initially uncovered monoclinic-phase ZrO₂ (-111) facet following adsorption of 10.5 HBr per square nanometre, reaction HBr(g) → HBr(surface, split or whole), 1.33 nm² cell / RPA@PBEsol//r²SCAN+rVV10 (remark: not checked against measurements; a rebuilt layer, which a real surface needn't reach) / mean reaction energy (from zero up to this coverage) -0.81 eV
11.2 F/nm² adsorbed on the initially bare 4H-SiC (11-20) surface, reaction 1/2 F2(g) → F(surface), 1.07 nm² cell / RPBE//r²SCAN+rVV10 (remark: r2SCAN+rVV10 missed its lab check on metals; a rebuilt layer, which a real surface needn't reach) / mean reaction energy (from zero up to this coverage) -4.08 eV / mean reaction energy (from 7.5 per nm² up to this coverage) -4.10 eV